Computed values

reaction Mo(CH2CHCH2)Cp(CO)2* → Mo(CH2CCH2)Cp(CO)2* + H* on Mo(321) precovered with 10.8 O per nm², simulation cell of 1.67 nm² in the surface plane; harmonic transition-state theory on RPBE//rev-vdW-DF2 (remark: may be too fast, as any rise to the separated fragments isn't counted); log10 of the reaction probability per collision from the gas (300 °C, if the layer doesn't block it) -23.5
CH3CH2OH* → CH3CH2O* + H*, Ru(0001), 1.9 chd nm⁻² precoverage, 1.59 nm² cell, chd: 1,3-cyclohexadiene; harmonic transition-state theory on r²SCAN+rVV10//rev-vdW-DF2 (remark: the same calculation in rev-vdW-DF2 missed its lab check on clean surfaces' barriers; any barrier to entering the layer is left out); log10 of the reaction probability per collision from the gas (300 °C, if the layer doesn't block it) -1.7